compound, symmetry, system, method, remark, result
silicon tetrafluoride, I-43m, -, vdW-DF3-opt2, -, G_Hill 4.63 GPa; VRH Young's modulus 11.94 GPa; C11 11.37 GPa; C12 8.57 GPa; C44 9.69 GPa
tetragonal Ge3Nb5, -, -0.5% equibiaxial strain in (100), HSE12s, -, "near-Fermi-level density of states (DOS, window half-width ≈ 0.4 eV) 0.352 states/eV per atom"
S3SnTeTi, P3m1, -, LDA, -, calculated E_gap 0.0 eV
face-centered cubic gold, -, under uniaxial strain of +1.2% in the [110] direction, EAM (force field), -, E_strain 0.540 meV per atom; longitudinal stress in uniaxial tension (+) or compression (−) 0.822 GPa
NOZr6, R-3, -, PET-OMat-S (machine-learned potential), -, C44 67.15 GPa; Poisson's ratio (Voigt–Reuss–Hill average) 0.298; longitudinal sound velocity vl (polycrystalline) 5.588 km/s; transverse elastic wave velocity in the polycrystal 2.996 km/s; Debye temperature from elastic wave velocities 379.1 K
Ag2As2BaMgO8, P-3, -, r²SCAN, -, bulk elastic modulus 91 GPa
Cd2AlNS2, Cmc21, on the lattice of Zn2AlNS2, r²SCAN, -, CBM effective mass 0.26 mₑ
GaIn3S3Te, Pm, -1% equibiaxial strain in (001), r²SCAN, -, unit cell dimension a 4.833 angstrom; b-axis lattice constant 3.962 angstrom; cell length c 10.73 angstrom; mass per unit volume 5.157 g/cm^3; average nearest-neighbour interatomic distance 2.515 angstrom; distance from gallium to the closest atom in its first coordination shell 2.328 angstrom
NiPtAgCuTi4, Pmm2, -, EAM (force field), doubtful: it relaxed to a cell whose proportions differ from the given one's by over 8%; without LO-TO splitting, maximum zone-center phonon frequency (no LO-TO splitting) 287 cm⁻¹
AlAsB3Sb3, Pmm2, -, SCAN+rVV10, -, volume per atom 19 Å³ per atom
CuGaMn2, P4/mmm, -, TM, -, volume per atom 13 Å³ per atom
Mn3Ta5, P4/mmm, under uniaxial strain of +1.5% in the [001] direction, r²SCAN, -, unit cell dimension a 3.069 angstrom; cell length c 13.00 angstrom; mass per unit volume 14.51 g/cm^3; average nearest-neighbour interatomic distance 2.654 angstrom; distance from tantalum to the closest atom in its first coordination shell 2.651 angstrom; distance from tantalum to the furthest atom in its first coordination sphere 3.435 angstrom
TiSn3S7Se, R3m, +2% uniaxial strain along [0001], PBEsol, -, E_strain 2.027 meV per atom; longitudinal stress in uniaxial tension (+) or compression (−) 1.498 GPa
MnTe2, R-3m, -, rev-vdW-DF2, -, magnetic moment per atom 0.9 μ_B/atom
Fr2ZnCdAs2, P-6m2, +1% biaxial strain in the (0001) plane, r2SCAN+D4+SOC, -, "E_strain 1.999 meV per atom; average in-plane normal stress (+ tensile, − compressive) 0.939 GPa"
C2KO6Tl, R-3, -, r²SCAN, -, unit cell dimension a 5.041 angstrom; cell length c 18.94 angstrom; mass per unit volume 4.345 g/cm^3; average nearest-neighbour interatomic distance 1.530 angstrom
Bi2KO6Ru, R3, -, PBEsol, -, R at 589 nm 19.87 %; 589 nm refractive index 2.144; 193 nm refractive index 1.670; extinction coefficient at 193 nm 1.721
IrLaO6Sb, P-31c, -, r²SCAN, -, mass per unit volume 7.244 g/cm^3; average nearest-neighbour interatomic distance 2.056 angstrom; unit cell dimension a 5.305 angstrom; cell length c 10.33 angstrom
AuRhTa, I4mm, -, HSE06, doubtful: it includes the strain energy of another functional's geometry, formation energy per atom -0.5 eV/atom
PbCd2Te3, C2/c, -, HSE06, doubtful: it includes the strain energy of another functional's geometry, formation energy per atom -0.4 eV/atom
YbNbO4, I41/amd, -, r²SCAN, -, volume per atom 14 Å³ per atom
Ca3CuN2O, P4/mmm, under uniaxial strain of +1% in the [001] direction, PBEsol+U, -, calculated E_gap 0.0 eV
Fe4NiGa2, R-3m, -0.75% biaxial strain in the (0001) plane, PET-OMat-S (machine-learned potential), -, "E_strain 1.450 meV per atom; average in-plane normal stress (+ tensile, − compressive) -2.619 GPa"
Mg3S6Te2Zn5, P3m1, -, HSE06, -, CBM effective mass 0.23 mₑ